DFT results

HSE06+D3 gives CuIn2SbF14 (space group P-1, #2) a net moment of 0.0 μB/atom.

r²SCAN predicts that YbNiGe (space group Pnma, #62) has a density of 9.81 g/cm³, an energy above competing phases of -29 meV/atom, a cohesive energy of 4.22 eV/atom and a states at Fermi level of 1.08 per eV per atom.

PBEsol, at the ground state's structure predicts that Li4La2BeSiO8 (space group P-42m, #111) has an estimated depth of Ce³⁺'s 5d level below the conduction band of 0.82 eV.

HSE06 gives CsAlTe2 (space group I4/mcm, #140) a computed band gap of 2.7 eV.

r²SCAN predicts that Sc10C3O8 (space group P-1, #2) has a volume of 12 Å³/atom.

r²SCAN predicts that TeO3 (tellurium trioxide) (space group Fd-3m, #227) has a density of 4.66 g/cm³, an energy above competing phases of 27 meV/atom and a cohesive energy of 3.61 eV/atom. As measured, TeO3 (R-3c) has a density of 5.08 g/cm³ (288 to 298 K).

r2SCAN+rVV10 gives Ag2GeS3 (space group Cmc21, #36) an energy of formation of -0.3 eV/atom. In experiments on Ag2GeS3 (Cmc21), the formation enthalpy is -198 kJ/mol (298 K, EMF).

r2SCAN+U gives Na2NiO3 (space group Fddd) a shear modulus of 82 GPa and a Young's modulus of 200 GPa.

derived from HSE06, and from the study of doping limits (r2SCAN, against HSE06's band edges) gives Zn3Al6SiP4Se8 (space group I-42m, #121) a span between the two doping limits of 0.90 eV.

r²SCAN predicts that the (11-1) face of monoclinic Pt3Si has a work function of 5.3 eV.

r2SCAN+rVV10 predicts that AgIn(CO3)2 (space group P63/m, #176) has a volume of 12 Å³/atom.

HSE06 gives Cd3TeSe2 (space group P3m1, #156) a computed least direct gap of 0.85 eV and a computed band gap with spin-orbit coupling of 0.55 eV.